Task: estimate the rSCAN result for a (112̄0)-oriented surface of Be₂CaP₂ (space group P3̄m1, trigonal) (slab thickness = 9.3 Å) (remark: doubtful: it includes the strain energy of another functional's geometry).
Answer: E_surf 0.80 J/m^2

Task: estimate the HSE result for Au substituting for Mg in MgMoN2 (space group P63/mmc) (1 in 8).
Answer: theoretical largest E_g near the Fermi energy 0.953 eV and theoretical energy separation between the highest filled and lowest empty states 0.000 eV

Task: estimate the GGA-PBEsol result for a (100)-oriented surface of GdKTe₄ (space group P4/nbm, tetragonal) (slab thickness = 6.7 Å).
Answer: net magnetic moment μ 1.17 μB/atom

Task: estimate the r²SCAN result for the point defect Co_Fe in AsFeO₄ (space group P1̄, triclinic) (1 out of 10).
Answer: net spin magnetic moment per cell 1 Bohr magnetons and largest on-site spin moment 3.949 Bohr magnetons

Task: estimate the r²SCAN result for a (100)-oriented surface of Br₄Cs₂Mg (space group I4/mmm, tetragonal) (slab thickness = 10.7 Å).
Answer: electron affinity χ 1.51 eV

Q: What does rev-vdW-DF2 give for Bi substituting for Se (site 3 of 4) in NbSn4S6Se4 (space group P3m1) (1 in 12) (remark: doubtful: it includes the strain energy of another functional's geometry)?
A: The substitution energy E_sub is 0.45 eV.

Q: What does r²SCAN give for the point defect In_Pd in PdS₆Ta₂ (space group C2/m, monoclinic) (1 out of 5)?
A: The density of electronic states g(E) within roughly 0.4 eV on either side of the Fermi level is 0.105 states/eV per atom.

Task: estimate the GGA-PBEsol result for the point defect Y_La in IrLaSr (space group P3m1, trigonal) (1 out of 9).
Answer: density of electronic states g(E) within roughly 0.4 eV on either side of the Fermi level 0.509 states/eV per atom